Calculated properties

Crystal; Symmetry; Theory; Result
SrY2Ga2; P4/mbm; r2SCAN meta-GGA; "nearest neighbours (Ga–Ga) 2.69 Å; nearest neighbours (Y–Ga) 3.15 Å; nearest neighbours (Sr–Ga) 3.28 Å"
Fr2RbScBr6; Fm-3m; r2SCAN+rVV10; "nearest neighbours (Sc–Br) 2.63 Å; nearest neighbours (Rb–Br) 3.18 Å; nearest neighbours (Fr–Br) 4.12 Å"
KBaVCl6; P-31c; r2SCAN+U+rVV10; "nearest neighbours (V–Cl) 2.40 Å; nearest neighbours (Ba–Cl) 3.07 Å; nearest neighbours (K–Cl) 3.09 Å"
TaNb2W; P4/mmm; r2SCAN meta-GGA; "nearest neighbours (Nb–W) 2.83 Å; nearest neighbours (Ta–Nb) 2.83 Å"
CaNiGe2O6; C2/c; r2SCAN+U; "nearest neighbours (Ge–O) 1.72 Å; nearest neighbours (Ni–O) 2.07 Å; nearest neighbours (Ca–O) 2.36 Å"
Ag2PuI6; R3; r2SCAN+rVV10; "nearest neighbours (Ag–I) 3.00 Å; nearest neighbours (Pu–I) 3.01 Å"
PbSnS2; Pmc21; r2SCAN+rVV10; "nearest neighbours (Sn–S) 2.56 Å; nearest neighbours (Pb–S) 2.80 Å"
K4RhIr3S8; R-3m; r2SCAN meta-GGA; "nearest neighbours (Ir–S) 2.41 Å; nearest neighbours (Rh–S) 2.42 Å; nearest neighbours (K–S) 3.09 Å"
RbBiZnSe3; P21/m; r2SCAN+rVV10; "nearest neighbours (Zn–Se) 2.44 Å; nearest neighbours (Bi–Se) 2.76 Å; nearest neighbours (Rb–Se) 3.45 Å"
Hg2AuInS4; I-42m; r2SCAN+rVV10; "nearest neighbours (In–S) 2.48 Å; nearest neighbours (Au–S) 2.49 Å; nearest neighbours (Hg–S) 2.56 Å"
BaIn2TiF8; P2/m; r2SCAN+U; "nearest neighbours (Ti–F) 1.84 Å; nearest neighbours (In–F) 2.52 Å; nearest neighbours (Ba–F) 2.66 Å"
CsNa3Pa4O12; Im-3; r2SCAN meta-GGA; "nearest neighbours (Pa–O) 2.19 Å; nearest neighbours (Na–O) 2.47 Å; nearest neighbours (Cs–O) 3.05 Å"
NaLiWCl6; P-31c; r2SCAN+U; "nearest neighbours (W–Cl) 2.40 Å; nearest neighbours (Li–Cl) 2.56 Å; nearest neighbours (Na–Cl) 2.81 Å"
K2PbInBr5; Cmc21; r2SCAN+rVV10; "nearest neighbours (Pb–Br) 2.96 Å; nearest neighbours (In–Br) 3.03 Å; nearest neighbours (K–Br) 3.19 Å"
Cu2ZnO4; I41/amd; r2SCAN meta-GGA; "nearest neighbours (Cu–O) 1.83 Å; nearest neighbours (Zn–O) 1.96 Å"
FeRh7; Fm-3m; r2SCAN meta-GGA; "nearest neighbours (Fe–Rh) 2.68 Å; nearest neighbours (Rh–Rh) 2.68 Å"